DFT results

| formula | symmetry | system | functional | remark | result |
|---|---|---|---|---|---|
| a free-standing (010) film of 8 cation layers cut from non-polar orthorhombic (Pbcn) ZrO2 | - | indexed on a 5.0 × 5.6 × 5.2 Å cell, bare | LDA on r2SCAN+rVV10 geometries | not checked against measurements; the Pbcn crystal isn't quite a minimum; it may have no barrier to the lower form; only metastable | surface energy per unit area (mean of both faces) 2.65 J m⁻²; excess energy over the monoclinic bulk crystal (space group P21/c) 736.0 meV per cation |
| surface reaction NH3_ads → NH2_ads + H_ads on Ti5Si3(0001), Si/Ti termination | - | - | rev-vdW-DF2 | not checked against measurements; the program warned about an electronic state | ΔE_rxn (species adsorbed separately) -1.66 eV |
| cubic Y2O3 | Ia-3 | Zr on Y's site next to interstitial O, charge 0, spin 1/2, on the Y site with 6 O at a mean 2.28 Å, about C1 symmetry, nucleus: Zr with 7 O at 2.12 to 2.25 Å, part of the defect, 2.12 Å from the atom with the most spin | PBEsol on HSE06 geometries | this charge is never the stable one | Voronoi spin population of the atom -0.012 electrons |
| NiAl | Pm-3m, #221 | manganese–carbon pair, where manganese replaces aluminum and carbon is displaced from the center of a vacant nickel site,, CsCl-type structure, 108-site supercell, pair separation 3.78 Å, ideal site separation 4.75 Å, 1 shared host neighbour(s), C coordinated by 1 Ni and 4 Al | r2SCAN meta-GGA | - | excess relaxation volume of the pair over the two separated defects combined -0.1 Å^3; largest displacement among the host lattice atoms 0.22 Å; q_Bader(Mn) 0.59 e; nearest Mn–Ni separation 2.43 Å; displacement of Mn from the ideal lattice site 0.03 Å; q_Bader(C) -2.40 e |
| SiH3SiHSiH3 adsorbed on Si-terminated PtSi(011) (b < a < c) precovered with 15.8 Si nm⁻² | - | surface cell area 1.58 nm² | rev-vdW-DF2 | this method missed its lab check on clean surfaces; the surface itself rearranges; the layer rearranges into a lower form than its reference; the search may have missed a lower arrangement of the layer | formation energy referenced to gas-phase SiH4 and H2 -1.13 eV; adsorption energy relative to that on the clean surface (positive = destabilized) 0.03 eV |
| MgAl2O4 spinel | Fd-3m, #227 | Pd_Mg center, chemical potentials referenced to the elemental phases | r2SCAN with HSE06 band edges | not checked against measurements | defect formation energy with E_F halfway between the VBM and CBM 7.45 eV; most stable charge state with the Fermi level at midgap 0.00 e |
| AlN | P6_3mc, #186 | brittle cleavage along a (10-10) sheet of Si solutes occupying Al lattice sites, wurtzite phase, Si areal density 1.62 nm⁻², i.e. 1 per 4 in-plane primitive cells, no net charge, cleavage between atomic layers separated by 1.79 Å, mixed Al/N termination on each side | r2SCAN meta-GGA | on a k-mesh that may miss the band edges | computed E_g in the large-separation limit of rigid cleavage 0.42 eV |
| amorphous In-Ga-Zn oxide (In:Ga:Zn = 1:3:6) | - | 13 non-hydroxyl O atoms (those within 4 Å of the defect) at interstitial H (charge +1; as a hydroxyl; nearest metals Zn at 2.4 Å, Zn at 2.4 Å, Zn at 2.5 Å, In at 2.8 Å and Ga at 2.8 Å) | r2SCAN meta-GGA | not checked against measurements; a learned potential made the glass; includes a lasting rearrangement of the glass; without the cell's charged background, about 0.2 eV higher per unit of positive charge | mean O 1s ΔBE (initial state, same atoms, defective minus defect-free) 0.11 eV |
| HfO2 | Pca2_1, #29 | N_O–Sr_Hf, ground-state configuration in each charge state | HSE06 hybrid DFT | the supercell may bias an open shell's anisotropy; not checked against measurements | ΔE^f (q = 0, hydrostatic, ΔV/V_0 = -1.5%) 341 meV; ΔE^f (q = 0, hydrostatic, ΔV/V_0 = +1.5%) -336 meV; ΔE_form (-2% biaxial strain, (001) plane, q = 0) 456 meV; ΔE_form (+2% biaxial strain, (001) plane, q = 0) -469 meV; ΔE_f (q = 0) at -1% strain under uniaxial stress along [100] 95 meV; ΔE_f (q = 0) at +1% strain under uniaxial stress along [100] -95 meV |
| O_i near the Al2O3/Al0.25Ga0.75N(0001) interface | - | 3.8 Å into amorphous Al2O3 from interface 1 (Ga face, (0001), of Al0.25Ga0.75N against Al2O3), bonded to 2 Al + 1 O at charge 0 and to 3 Al at charge -2 | TASK | one site in one model; the same calculation in HSE06 missed its lab check | ε(0/-2) − E_VBM, Al0.25Ga0.75N 0.85 eV |
| perovskite BaZrO3 with 2 La for Ba and 1 Ba vacancy in 8 formula units | - | lowest arrangement found, stress-free, space group Pm, pseudocubic axes a ≤ b ≤ c, single domain at 0 K and fixed strain | DFT (PBEsol) | not checked against measurements; the cell is polar, so this may be a frozen ferroelectric's response | large-signal permittivity along a over ±1 MV/cm 58.9; induced polarization along the a axis at 1 MV/cm for the stiffer field polarity 4.71 μC/cm2; dielectric energy density under 1 MV/cm applied in the less polarizable sense along a 2.31 J/cm³; induced dipole moment per unit volume along a at 1 MV/cm (softer bias polarity) 5.54 μC/cm2; energy-storage density W at E = 1 MV/cm (E ∥ a, softer sense) 2.87 J/cm³ |
| the reaction RuCl(CO)3* → Ru(CO)3* + Cl* on Al/Ru-terminated RuAl(110) | - | - | r2SCAN+rVV10//rev-vdW-DF2 | the same calculation in rev-vdW-DF2 missed its lab check; the slab's lower magnetic state isn't used | activation barrier relative to the adsorbed reactant 0.61 eV |
| As vacancy in the interfacial region between Al2O3 and the Ga-terminated GaAs(001) substrate | - | 1.7 Å deep in GaAs, from interface 1 at its cation-terminated top (001) face bordering Al2O3 | HSE06 hybrid DFT | one site in one model; one charge is only metastable; the defect moves or rebonds away from this site; includes a wider rearrangement of the stack; this method missed its lab check | ε(+3/+2) − E_VBM, GaAs -0.43 eV; ε(-1/-2) − E_VBM, GaAs 1.50 eV |
| a shorted capacitor of polar (Pca21) ZrO2 (001) between Ir(110) electrodes | - | 8 cation planes thick, fcc Ir strained to fit the film, abrupt single-domain model, polarization counted from cubic fluorite, polarized from bottom to top, with one O moved from the film's outermost layer into the electrode at the top interface, one per 80 Å², neutral cell | LDA on r2SCAN+rVV10 geometries | the same calculation in r2SCAN+rVV10 missed its lab check; an electrode reconstructed; the defect may be spread over several sites; includes a change in the film far from the defect; includes a slide or shear of the stack | energy cost of moving the O atom from the film into the electrode 4.74 eV |
| TaN | Fm-3m, #225 | free-standing (100) nanofilm (thickness 0.22 nm), 1 monolayer, 300 K, transport along [011] | PBEsol on rescaled r2SCAN geometries | not checked against measurements | G_ball/W (ΔE_F = -0.2 eV) 5.33 G₀/nm; G_ball/W (ΔE_F = -0.1 eV) 5.53 G₀/nm; G_ball/W (ΔE_F = +0.1 eV) 5.85 G₀/nm; G_ball/W (ΔE_F = +0.2 eV) 5.99 G₀/nm |
| reaction SiH(SiH3)2-SiH3 + H2O (Si-Si cleavage, aqueous, Si cluster model) | - | direct mechanism in pure water, no adduct, 2 extra explicit H2O | B3LYP-D4/C-PCM | this method missed its lab check | Gibbs free energy rise ΔG (25 °C, between the two barrier-defining points of ωB97M-V) 166.1 kJ/mol |
| W | Im-3m, #229 | step edge parallel to [01-1] (vicinal tilt toward (111)) between (211) terraces, single-layer height, without reconstruction | r2SCAN+rVV10 on rescaled PBEsol geometries | this method missed its lab check; not converged with the slab's thickness or the k-mesh; run without spin, though a magnetic state lies lower; depends on the convention for the terraces' area, here their perpendicular projection | step energy ratio β/β_[-111] (per unit length) 1.26; line energy of an isolated step (extrapolated from terraces 6.4 to 14.6 Å wide) 107.2 meV/Å |
| surface reaction CCHCHC_ads → CHCHC_ads + C_ads over Pt(111) | - | - | optB88-vdW//rev-vdW-DF2 | not checked against measurements | ΔE_rxn (species adsorbed separately) 0.50 eV |
| RhSi | Pnma, #62 | sulfur trapped by the silicon vacancy | PBEsol on rescaled r2SCAN geometries | not checked against measurements | log10 of the vacancy concentration per host atom required to trap 50% of the S at 100 °C -75.9; log10 of the vacancy concentration per host atom required to trap 50% of the S at 400 °C -42.4; log10 of the vacancy concentration per host atom required to trap 50% of the S at 800 °C -26.9 |
| amorphous indium gallium zinc oxide with an atomic ratio of In:Ga:Zn = 1:4:1 | - | O atom (neighbours Ga at 1.83 Å (which has 4 O), Ga at 1.88 Å (5 O), Ga at 1.95 Å (5 O)), sample 4, generated by quenching, no defect introduced, smeared by 1 eV, energy axis anchored to the peak position measured for ZnO | LAK with a full core hole on r2SCAN geometries | such values missed their lab check; a learned potential made the glass | O K-edge absorption threshold (taken at a cross-section of 0.25 Mb) 532.45 eV; O K-edge XAS centroid (528–548 eV) 539.40 eV; O K-edge XAS peak position (1st of 2 peaks) 533.9 eV; energy of the 2nd of 2 peaks in the O K-edge XANES 539.3 eV |
| diamond (C) | - | Cr_C center, charge 0, spin 1, about Td symmetry, nucleus: C with 4 C at 1.52 to 1.55 Å, 3.92 Å from the atom with the most spin, mean of 12 alike | r2SCAN on HSE06 geometries | - | Voronoi spin population of the atom -0.001 electrons |
| the gas-phase dissociation NbCl4(OSiMe3)⁺ → NbCl3(OSiMe3)⁺ + Cl | - | - | ωB97M-V//ωB97X-D3(BJ) | not checked against measurements | reaction energy for dissociation at 0 K 0.51 eV |
| Li substituting for Ta in amorphous Ta4N | - | site average | PBEsol on r2SCAN geometries | not checked against measurements; a learned potential made the glass; only 2 sites gave a value; sites were chosen for an easy hop of the host's atom | solute–vacancy binding energy for an adjacent Ta vacancy (positive = attraction) -0.23 eV; E_m into a neighbouring V_Ta 0.28 eV |
| amorphous In-Zn oxide (In:Zn = 1:3) | - | O atom (bonded to 4 Zn; 3.39 Å from the defect) at an O vacancy (charge +2; the missing O was bonded to 1 In and 3 Zn; nearest metals Zn at 2.2 Å, Zn at 2.2 Å, In at 2.6 Å, Zn at 2.6 Å and Zn at 3.5 Å) | LAK on r2SCAN geometries | such values missed their lab check; a learned potential made the glass | ¹⁷O NMR quadrupolar coupling parameter C_Q 3.41 MHz |